Relaxed structures from a DFT study of Ti on Ga's site at the Ga core of the Lomer edge dislocation in GaAs (F-43m)

They can include metastable forms and reference structures, such as a clean host or a free molecule. Learned potentials proposed many of the starting structures, and made any amorphous part.

The defect in the dipole's cell (As280Ga279Ti, net moment 1 μB), relaxed in r2SCAN:
560
Lattice="19.9079 -20.1493 -2.0116 19.9108 20.1493 1.9971 0 0 16.0337" pbc="T T T"
Ga 19.949 -18.004 -0.007
As 22.044 -16.567 -0.008
As 18.073 -16.512 -0.008
Ga 24.43 -12.281 -0.008
Ga 20.439 -12.25 -0.008
Ga 16.544 -12.142 -0.006
Ga 12.63 -11.978 -0.005
As 26.499 -10.865 -0.005
As 18.531 -10.754 -0.006
As 22.451 -10.811 -0.009
As 10.615 -10.673 -0.004
As 14.638 -10.678 -0.006
Ga 8.632 -6.676 -0.003
Ga 12.598 -6.675 -0.005
Ga 16.498 -6.565 -0.006
Ga 20.368 -6.476 -0.008
Ga 24.376 -6.465 -0.009
Ga 28.468 -6.375 -0.01
Ga 32.583 -6.375 -0.011
As 10.615 -5.363 -0.004
As 6.727 -5.224 -0.003
As 14.504 -5.225 -0.005
As 18.356 -5.039 -0.007
As 22.317 -5.025 -0.008
As 26.356 -4.972 -0.01
As 34.695 -4.973 -0.012
As 30.526 -4.852 -0.011
Ga 9.398 -1.241 -0.004
Ga 11.834 -1.241 -0.004
Ga 5.548 -0.829 -0.002
Ga 15.683 -0.829 -0.007
Ga 1.54 -0.742 -0.001
Ga 19.691 -0.742 -0.007
Ga 23.728 -0.697 -0.009
Ga 37.323 -0.698 -0.014
Ga 27.82 -0.621 -0.01
Ga 33.232 -0.62 -0.012
As 19.553 -19.404 1.997
Ga 18.291 -15.096 1.997
Ga 22.258 -15.142 1.995
As 20.328 -13.674 1.996
As 24.347 -13.738 1.994
As 16.476 -13.52 1.998
Ga 18.53 -9.361 1.998
Ga 22.454 -9.366 1.996
Ga 26.496 -9.383 2
Ga 30.525 -9.398 1.993
Ga 10.615 -9.331 2
Ga 14.627 -9.333 1.998
As 8.606 -8.017 2.001
As 12.624 -8.017 1.999
As 16.578 -7.933 1.998
As 20.47 -7.9 1.997
As 24.46 -7.923 1.997
As 28.511 -7.871 1.995
Ga 10.615 -4.032 2.001
Ga 6.845 -3.864 2.001
Ga 14.388 -3.864 2
Ga 18.162 -3.627 1.997
Ga 22.13 -3.594 1.996
Ga 26.221 -3.518 1.994
Ga 34.831 -3.518 1.993
Ga 30.526 -3.359 1.993
As 8.792 -2.514 2
As 12.439 -2.516 2.001
As 5.118 -2.218 2.004
As 16.114 -2.217 1.999
As 20.049 -2.148 1.997
As 24.059 -2.116 1.996
As 36.992 -2.117 1.991
As 28.224 -2.022 1.994
As 32.828 -2.022 1.992
Ga 8.179 1.882 2.011
Ga 13.054 1.882 2.009
Ga 4.056 2.097 2.003
Ga 17.177 2.098 1.996
Ga 21.191 2.145 1.996
Ga 25.129 2.206 1.996
Ga 35.922 2.206 1.99
Ga 28.791 2.684 1.994
Ga 32.257 2.681 1.992
As 10.616 3.029 1.996
As 6.246 3.462 2.001
As 14.986 3.462 1.998
As 19.096 3.583 1.997
As 23.068 3.637 1.996
As 26.768 3.934 1.994
As 34.28 3.932 1.992
As 30.525 4.279 1.993
Ga 8.581 7.745 2.003
Ga 12.653 7.745 2.003
Ga 16.712 7.868 2
Ga 20.703 7.899 1.997
Ga 24.596 8.008 1.995
Ga 28.511 8.171 1.994
As 10.617 9.251 2.001
As 14.642 9.284 2.005
As 18.69 9.338 1.998
As 22.61 9.396 1.996
As 26.503 9.471 1.995
Ga 24.644 13.585 1.995
Ga 16.767 13.684 2
Ga 20.774 13.673 1.997
As 18.825 15.124 1.998
As 22.785 15.11 1.996
Ga 19.95 -18.003 4.001
As 22.044 -16.565 4
As 18.073 -16.512 4.001
Ga 20.44 -12.25 4
Ga 24.433 -12.284 3.999
Ga 16.545 -12.142 4.002
Ga 12.631 -11.978 4.003
As 26.512 -10.883 3.997
As 18.532 -10.755 4.002
As 22.454 -10.813 3.999
As 10.615 -10.674 4.004
As 14.638 -10.679 4.002
Ga 8.632 -6.676 4.006
Ga 12.598 -6.675 4.004
Ga 16.498 -6.565 4.003
Ga 20.368 -6.476 4.001
Ga 24.376 -6.465 4.001
Ga 28.469 -6.375 3.999
Ga 32.583 -6.376 3.998
As 10.615 -5.364 4.005
As 6.727 -5.225 4.005
As 14.504 -5.226 4.004
As 18.356 -5.039 4.002
As 22.317 -5.025 4.001
As 26.356 -4.973 3.999
As 34.694 -4.973 3.997
As 30.526 -4.852 3.998
Ga 9.398 -1.241 4.005
Ga 11.833 -1.241 4.005
Ga 5.545 -0.83 4.011
Ga 15.686 -0.829 4.006
Ga 1.54 -0.742 4.008
Ga 19.692 -0.742 4.001
Ga 23.728 -0.697 4
Ga 37.323 -0.697 3.995
Ga 27.82 -0.62 3.998
Ga 33.233 -0.619 3.996
As 7.737 0.514 4.014
As 13.494 0.514 4.011
As 3.675 0.694 4.008
As 17.556 0.694 4
As 21.586 0.745 4
As 25.623 0.818 4
As 35.429 0.818 3.994
As 29.279 1.347 3.998
As 31.766 1.343 3.997
Ga 10.616 4.625 3.982
Ga 6.404 4.909 4.003
Ga 14.829 4.909 3.999
Ga 18.883 5.007 4.001
Ga 22.85 5.053 4
Ga 26.679 5.307 3.998
Ga 34.372 5.305 3.996
Ga 30.526 5.579 3.997
As 8.581 6.216 3.996
As 12.652 6.215 3.995
As 16.793 6.411 4.002
As 20.812 6.476 4.001
As 24.664 6.631 3.999
As 28.516 6.837 3.998
As 32.536 6.837 3.996
Ga 14.647 10.766 4.01
Ga 18.688 10.783 4.003
Ga 22.612 10.789 4
Ga 26.515 10.816 3.999
As 16.682 12.226 4.006
As 20.671 12.25 4.001
As 24.563 12.216 3.999
As 12.631 12.278 4.006
Ga 22.98 16.522 4.001
Ga 19.013 16.555 4.002
As 21.093 18.001 4.001
As 19.555 -19.404 6.005
Ga 18.291 -15.096 6.005
Ga 22.258 -15.142 6.004
As 20.329 -13.673 6.005
As 24.347 -13.738 6.003
As 16.476 -13.52 6.007
Ga 18.531 -9.361 6.006
Ga 22.456 -9.367 6.003
Ga 26.501 -9.394 6.002
Ga 10.615 -9.332 6.008
Ga 14.627 -9.334 6.007
As 8.605 -8.018 6.009
As 12.624 -8.018 6.007
As 16.579 -7.934 6.007
As 20.472 -7.901 6.005
As 24.465 -7.928 6.003
As 28.512 -7.874 6.002
Ga 10.616 -4.032 6.01
Ga 6.845 -3.865 6.01
Ga 14.387 -3.865 6.008
Ga 18.163 -3.627 6.007
Ga 22.129 -3.593 6.004
Ga 26.221 -3.517 6.002
Ga 34.831 -3.518 6
Ga 30.526 -3.358 6.001
As 8.792 -2.514 6.009
As 12.44 -2.515 6.01
As 5.118 -2.219 6.014
As 16.114 -2.219 6.009
As 20.048 -2.147 6.005
As 24.058 -2.116 6.004
As 36.992 -2.116 5.999
As 28.224 -2.021 6.002
As 32.828 -2.022 6
Ga 8.178 1.908 6.008
Ga 13.054 1.908 6.005
Ga 4.053 2.097 6.011
Ga 17.179 2.097 6.004
Ga 21.191 2.146 6.004
Ga 25.129 2.206 6.004
Ga 35.923 2.207 5.998
Ga 28.791 2.684 6.002
Ga 32.257 2.681 6.001
As 10.616 3.108 6.003
As 6.239 3.468 6.009
As 14.993 3.468 6.005
As 19.097 3.584 6.005
As 23.068 3.637 6.005
As 26.768 3.934 6.002
As 34.28 3.932 6
As 30.525 4.279 6.001
Ga 8.602 7.716 6.006
Ga 12.631 7.716 6.005
Ga 16.709 7.865 6.006
Ga 20.701 7.899 6.005
Ga 24.595 8.008 6.003
Ga 28.51 8.171 6.002
As 10.617 9.244 6.008
As 14.629 9.266 6.007
As 18.687 9.336 6.006
As 22.609 9.395 6.004
As 26.502 9.47 6.003
Ga 24.644 13.585 6.004
Ga 16.767 13.684 6.01
Ga 20.774 13.673 6.006
As 18.825 15.124 6.007
As 22.786 15.11 6.005
Ga 19.949 -18.003 8.01
As 22.044 -16.565 8.009
As 18.073 -16.512 8.009
Ga 20.44 -12.25 8.009
Ga 24.433 -12.284 8.008
Ga 16.545 -12.142 8.011
Ga 12.631 -11.978 8.012
As 26.512 -10.883 8.007
As 18.532 -10.755 8.01
As 22.454 -10.813 8.008
As 10.615 -10.674 8.013
As 14.638 -10.679 8.011
Ga 8.632 -6.677 8.014
Ga 12.598 -6.676 8.012
Ga 16.498 -6.565 8.011
Ga 20.369 -6.477 8.008
Ga 24.376 -6.465 8.005
Ga 28.469 -6.375 8.005
Ga 32.582 -6.376 8.004
As 10.615 -5.365 8.013
As 6.727 -5.226 8.013
As 14.504 -5.226 8.012
As 18.357 -5.04 8.01
As 22.317 -5.025 8.007
As 26.356 -4.973 8.006
As 34.694 -4.973 8.004
As 30.526 -4.852 8.005
Ga 9.399 -1.239 8.013
Ga 11.833 -1.24 8.013
Ga 5.552 -0.823 8.015
Ga 15.679 -0.823 8.01
Ga 1.541 -0.742 8.016
Ga 19.691 -0.742 8.009
Ga 23.727 -0.697 8.008
Ga 37.324 -0.697 8.003
Ga 27.82 -0.62 8.006
Ga 33.233 -0.619 8.005
As 7.75 0.529 8.014
As 13.481 0.529 8.011
As 3.677 0.695 8.016
As 17.554 0.695 8.009
As 21.585 0.745 8.009
As 25.623 0.818 8.008
As 35.429 0.819 8.003
As 29.279 1.347 8.006
As 31.766 1.343 8.005
Ga 10.616 4.636 8.013
Ga 6.403 4.909 8.015
Ga 14.83 4.908 8.011
Ga 18.883 5.008 8.01
Ga 22.85 5.053 8.009
Ga 26.679 5.307 8.007
Ga 34.372 5.305 8.004
Ga 30.526 5.579 8.005
As 8.581 6.215 8.013
As 12.652 6.214 8.012
As 16.793 6.411 8.011
As 20.812 6.476 8.009
As 24.663 6.631 8.007
As 28.516 6.837 8.006
As 32.536 6.837 8.005
Ga 10.617 10.747 8.013
Ga 14.641 10.755 8.012
Ga 18.686 10.781 8.011
Ga 22.611 10.789 8.008
Ga 26.514 10.815 8.007
As 16.677 12.22 8.011
As 20.669 12.248 8.009
As 24.563 12.215 8.007
As 12.63 12.275 8.012
Ga 22.98 16.522 8.01
Ga 19.013 16.556 8.011
As 21.094 18.002 8.009
As 19.553 -19.404 10.014
Ga 18.291 -15.096 10.014
Ga 22.258 -15.142 10.013
As 20.328 -13.674 10.013
As 24.347 -13.738 10.013
As 16.476 -13.52 10.015
Ga 18.53 -9.361 10.014
Ga 22.454 -9.366 10.011
Ga 26.495 -9.383 10.005
Ga 30.525 -9.398 10.009
Ga 10.615 -9.332 10.017
Ga 14.627 -9.334 10.015
As 8.606 -8.018 10.018
As 12.624 -8.018 10.016
As 16.578 -7.934 10.015
As 20.471 -7.9 10.013
As 24.46 -7.923 10.008
As 28.511 -7.871 10.009
Ga 10.616 -4.032 10.016
Ga 6.845 -3.865 10.017
Ga 14.387 -3.865 10.016
Ga 18.163 -3.627 10.012
Ga 22.13 -3.594 10.012
Ga 26.221 -3.518 10.01
Ga 34.831 -3.518 10.008
Ga 30.526 -3.359 10.009
As 8.791 -2.514 10.016
As 12.44 -2.516 10.016
As 5.117 -2.219 10.016
As 16.114 -2.218 10.011
As 20.049 -2.148 10.013
As 24.058 -2.116 10.012
As 36.992 -2.116 10.007
As 28.224 -2.022 10.01
As 32.828 -2.022 10.008
Ga 8.178 1.907 10.021
Ga 13.054 1.908 10.018
Ga 4.053 2.097 10.021
Ga 17.179 2.097 10.014
Ga 21.191 2.146 10.013
Ga 25.129 2.206 10.013
Ga 35.923 2.207 10.007
Ga 28.791 2.684 10.01
Ga 32.258 2.681 10.009
As 10.616 3.108 10.023
As 6.239 3.468 10.02
As 14.993 3.468 10.017
As 19.097 3.584 10.014
As 23.067 3.637 10.013
As 26.768 3.934 10.011
As 34.28 3.932 10.009
As 30.525 4.279 10.01
Ga 8.602 7.716 10.021
Ga 12.631 7.716 10.019
Ga 16.709 7.865 10.016
Ga 20.701 7.899 10.014
Ga 24.595 8.007 10.012
Ga 28.51 8.171 10.011
As 10.617 9.244 10.018
As 14.629 9.265 10.017
As 18.687 9.336 10.015
As 22.609 9.395 10.012
As 26.502 9.47 10.011
Ga 24.644 13.584 10.011
Ga 16.766 13.683 10.014
Ga 20.773 13.672 10.013
As 18.825 15.124 10.014
As 22.784 15.109 10.013
Ga 19.949 -18.004 12.018
As 22.044 -16.567 12.017
As 18.072 -16.512 12.018
Ga 24.429 -12.282 12.014
Ga 20.438 -12.25 12.017
Ga 16.544 -12.142 12.019
Ga 12.63 -11.978 12.02
As 26.499 -10.865 12.009
As 18.531 -10.755 12.019
As 22.451 -10.811 12.016
As 10.615 -10.674 12.021
As 14.638 -10.679 12.019
Ga 8.632 -6.676 12.022
Ga 12.598 -6.675 12.02
Ga 16.498 -6.565 12.019
Ga 20.368 -6.476 12.017
Ga 24.376 -6.465 12.014
Ga 28.468 -6.374 12.014
Ga 32.583 -6.375 12.013
As 10.615 -5.364 12.02
As 6.727 -5.225 12.022
As 14.504 -5.226 12.02
As 18.356 -5.039 12.017
As 22.317 -5.025 12.016
As 26.356 -4.972 12.014
As 34.695 -4.973 12.012
As 30.526 -4.852 12.013
Ga 9.398 -1.241 12.02
Ga 11.833 -1.242 12.021
Ga 5.545 -0.83 12.019
Ga 15.685 -0.829 12.015
Ga 1.539 -0.743 12.025
Ga 19.692 -0.742 12.018
Ga 23.728 -0.697 12.016
Ga 37.323 -0.698 12.011
Ga 27.82 -0.621 12.015
Ga 33.232 -0.619 12.013
As 7.737 0.514 12.014
As 13.493 0.514 12.012
As 3.675 0.693 12.025
As 17.556 0.694 12.018
As 21.586 0.745 12.017
As 25.623 0.818 12.017
As 35.429 0.818 12.011
As 29.279 1.346 12.014
As 31.766 1.343 12.013
Ga 10.616 4.625 12.043
Ga 6.404 4.909 12.027
Ga 14.828 4.909 12.023
Ga 18.883 5.007 12.019
Ga 22.85 5.053 12.017
Ga 26.679 5.307 12.015
Ga 34.372 5.305 12.013
Ga 30.526 5.579 12.014
As 8.581 6.216 12.031
As 12.652 6.215 12.029
As 16.793 6.411 12.02
As 20.812 6.476 12.018
As 24.664 6.631 12.016
As 28.516 6.837 12.015
As 32.536 6.837 12.013
Ga 14.646 10.765 12.014
Ga 18.688 10.782 12.018
Ga 22.611 10.789 12.016
Ga 26.514 10.815 12.016
As 16.682 12.225 12.017
As 20.671 12.249 12.018
As 24.563 12.216 12.016
As 12.631 12.278 12.019
Ga 22.979 16.521 12.016
Ga 19.013 16.555 12.018
As 21.093 18.002 12.017
As 19.554 -19.404 14.022
Ga 18.289 -15.096 14.022
Ga 22.251 -15.143 14.021
As 20.324 -13.673 14.021
As 24.336 -13.735 14.02
As 16.474 -13.519 14.023
Ga 18.53 -9.361 14.023
Ga 22.454 -9.366 14.02
Ga 26.497 -9.383 14.019
Ga 30.525 -9.396 14.018
Ga 10.615 -9.331 14.025
Ga 14.627 -9.333 14.023
As 8.606 -8.017 14.026
As 12.624 -8.017 14.024
As 16.578 -7.933 14.023
As 20.47 -7.9 14.021
As 24.46 -7.923 14.019
As 28.511 -7.869 14.019
Ga 10.615 -4.032 14.025
Ga 6.845 -3.865 14.026
Ga 14.387 -3.864 14.024
Ga 18.162 -3.627 14.022
Ga 22.13 -3.594 14.021
Ga 26.221 -3.518 14.019
Ga 34.831 -3.518 14.017
Ga 30.526 -3.359 14.018
As 8.792 -2.514 14.025
As 12.439 -2.516 14.025
As 5.117 -2.218 14.026
As 16.114 -2.218 14.022
As 20.049 -2.148 14.022
As 24.059 -2.116 14.021
As 36.992 -2.117 14.016
As 28.224 -2.022 14.019
As 32.828 -2.022 14.017
Ga 8.18 1.883 14.017
Ga 13.052 1.883 14.014
Ga 4.056 2.097 14.029
Ga 17.177 2.098 14.022
Ga 21.191 2.145 14.021
Ga 25.129 2.206 14.021
Ga 35.922 2.206 14.015
Ga 28.791 2.684 14.019
Ga 32.257 2.681 14.018
As 10.616 3.031 14.031
As 6.247 3.462 14.028
As 14.986 3.462 14.024
As 19.096 3.583 14.023
As 23.068 3.636 14.022
As 26.768 3.934 14.019
As 34.28 3.932 14.017
As 30.525 4.279 14.018
Ga 8.58 7.745 14.023
Ga 12.652 7.744 14.022
Ga 16.712 7.868 14.022
Ga 20.703 7.899 14.022
Ga 24.596 8.008 14.02
Ga 28.511 8.171 14.019
As 10.617 9.251 14.025
As 14.642 9.284 14.019
As 18.69 9.337 14.023
As 22.61 9.396 14.021
As 26.503 9.47 14.02
Ga 24.644 13.585 14.02
Ga 16.767 13.684 14.023
Ga 20.774 13.673 14.022
As 18.825 15.124 14.022
As 22.785 15.11 14.021
As 7.74 0.518 16.031
As 13.49 0.518 16.028
As 3.677 0.693 16.033
As 17.555 0.694 16.026
As 21.586 0.745 16.026
As 25.623 0.818 16.025
As 35.429 0.818 16.02
As 29.279 1.347 16.023
As 31.766 1.343 16.022
Ti 10.617 4.657 16.031
Ga 6.386 4.911 16.031
Ga 14.848 4.911 16.028
Ga 18.89 5.007 16.027
Ga 22.852 5.053 16.026
Ga 26.68 5.307 16.024
Ga 34.371 5.305 16.021
Ga 30.526 5.579 16.022
As 8.548 6.258 16.03
As 12.685 6.258 16.029
As 16.805 6.415 16.028
As 20.816 6.476 16.026
As 24.665 6.631 16.024
As 28.516 6.837 16.023
As 32.535 6.837 16.021
Ga 14.645 10.766 16.029
Ga 18.688 10.783 16.027
Ga 22.612 10.789 16.025
Ga 26.515 10.816 16.024
As 16.682 12.225 16.028
As 20.671 12.25 16.026
As 24.563 12.216 16.024
As 12.631 12.28 16.029
Ga 22.98 16.522 16.025
Ga 19.013 16.555 16.027
As 21.093 18.001 16.026
